r²SCAN+rVV10 run on rearranged m-HfO2(001) slab with HBr adsorbed on the bare surface at an areal density of 5.7 nm⁻², reaction HBr(g) → HBr(surface, split or whole), A = 1.05 nm² per surface cell (remark: not checked against measurements; a rebuilt layer, which a real surface needn't reach) finished: average reaction energy from zero to this coverage = -1.78 eV, interval-averaged reaction energy (coverage from 2.8/nm² to the current coverage) = -1.39 eV
r²SCAN-D4//rev-vdW-DF2 run on sublimation Ga2(OSiMe3)2Cl4(s) → Ga2(OSiMe3)2Cl4(g), hypothetical molecular crystal built by substitution into the Al analogue's structure, P21/c, 2 f.u. per primitive cell (remark: the same calculation in rev-vdW-DF2 missed its lab check on differences between like compounds) finished: static-lattice sublimation energy = 98.7 kJ/mol, enthalpy change on sublimation at 298 K = 94.0 kJ/mol, static sublimation energy (D4 dispersion term only) = 66.7 kJ/mol
B3LYP-D4/C-PCM run on first transition state in the aqueous cleavage of the Si-N bond of Si(NH2)3-NH2 (a cluster model of silicon nitride) by water (helped by NH4⁺), 3 further explicit waters, etchant at 1 mol/L, associative path; at this point: Si-O forms and H transfer finished: Si–N distance to the leaving group = 1.887 angstrom, magnitude of the imaginary frequency ν‡ = 83 cm-1, interatomic distance r(Si-O) for the developing bond = 2.467 angstrom, ∠(forming bond, bond to LG) = 169 deg
CCSD(T)//PBE0-D3(BJ) run on gas-phase reaction Si(nBu)(NMe2)3 → Si(NMe2)3 + nBu finished: bond dissociation enthalpy at 298 K = 373.8 kJ/mol
scalar-relativistic MP2 run on isolated neutral Sc–Ba atom pair, lowest unrestricted SCF solution located (remark: unlike r2SCAN's) finished: number of spin-up minus spin-down electrons with the atoms 0.4 Å apart = 3, number of spin-up minus spin-down electrons with the atoms 0.45 Å apart = 1, number of spin-up minus spin-down electrons with the atoms 1.4 Å apart = 3
HSE06 on r²SCAN geometries run on amorphous InGaZnO4, Ga atom (bonded to 4 O; 3.27 Å from the defect) at interstitial H (charge -1; as a hydroxyl; nearest metals Zn at 2.4 Å, In at 2.6 Å, In at 2.6 Å, Zn at 2.8 Å and In at 3.2 Å) (remark: such values missed their lab check; a learned potential made the glass; it may ionize in a larger cell; metals trap two of the electrons, and in HSE06 such forms are almost never as stable as charge +1; includes a lasting rearrangement of the glass) finished: ⁷¹Ga quadrupolar coupling constant C_Q = 15.8 MHz
transition-state theory on rev-vdW-DF2//r²SCAN+rVV10 run on alpha-cristobalite SiO2 (101) surface, single silanol coverage 4.9 /nm², reaction O-TaCl4* + H2O → O-TaCl3(OH)* + HCl (co-reactant's ligand exchange; following O-H* + TaCl5 → O-TaCl4* + HCl; the grafted Ta is bonded to one O and one OH of the surface), lateral cell area of 1.63 nm² (remark: r2SCAN+rVV10 missed its lab check on barriers; a lower path may exist; the products lie above the transition state) finished: base-10 logarithm of the per-site rate (s⁻¹, per free site) of barrier crossing from the gas at 1 Torr and 300 °C = 4.8, base-10 logarithm of the per-site rate (s⁻¹, per free site) of barrier crossing from the gas at 1 Torr and 400 °C = 4.5, lg(k/s⁻¹), adsorbed state → TS, at 100 °C = 2.4, lg(k/s⁻¹), adsorbed state → TS, at 200 °C = 4.7, lg(k/s⁻¹), adsorbed state → TS, at 300 °C = 6.2, lg(k/s⁻¹), adsorbed state → TS, at 400 °C = 7.2
RPBE + harmonic transition-state theory on rescaled r²SCAN geometries and vibrations run on Al2Cu (I4/mcm), carbon hopping between interstitial positions, along the [001] axis of most rapid transport, exposed to CH4 and H2 at 1 bar each, treated as a dilute solid solution with no compound precipitation (remark: not checked against measurements) finished: common logarithm of the permeability coefficient in atoms per metre per second at 100 °C = -12.0, common logarithm of the permeability coefficient in atoms per metre per second at 400 °C = 5.9, common logarithm of the permeability coefficient in atoms per metre per second at 800 °C = 14.4
r²SCAN+rVV10 run on antipolar orthorhombic (Pbca) HfO2 with In on 6.25% of the cation sites and compensating vacancies on 1.56% of the O sites, stress-free, one quasi-random Hf30In2O63 cell (remark: not checked against measurements) finished: energy above the polar orthorhombic phase (Pca2_1) = -15.5 meV per formula unit
r2SCAN meta-GGA run on amorphous oxide with a metal composition of In:Ga:Zn = 5:1:3, In atom (bonded to 5 O and 1 H; to 6 O without the defect; 2.24 Å from the defect) at an O vacancy holding two H (charge +2; as one H on metal and a hydroxyl; the missing O was bonded to 3 In and 1 Ga; nearest metals Ga at 1.8 Å, In at 2.3 Å, In at 2.3 Å, In at 2.3 Å and In at 3.5 Å) (remark: such values missed their lab check, which had only other elements; a learned potential made the glass; the sign means little, as η is near 1) finished: ¹¹⁵In NQCC (C_Q) = -211 MHz, electric field gradient asymmetry parameter = 0.91
ωB97M(2)//PBE0-D3(BJ) run on gas-phase reaction La(NMe2)3 + NH3 → La(NH2)(NMe2)2 + HNMe2 (remark: not checked against measurements; the saddle lies below the separated products; the reactants first form a complex; the barrier from the reactants' complex may be much higher) finished: single-step enthalpy barrier at 298 K from separated reactants = -35.1 kJ/mol
ωB97X-D3(BJ) run on gaseous Ti(vinyl)(OMe)3, name: trimethoxo(vinyl)titanium finished: charge on the Ti atom from Hirshfeld population analysis (HPA) = 0.61 e, Hirshfeld partial charge on the CH=CH2 group = -0.17 e, partial charge on each coordinated methoxy group in the Hirshfeld scheme = -0.15 e